Simulation summary

We ran PBEsol on GePbCSn [P-4m2] and found that its bulk modulus is 67 GPa.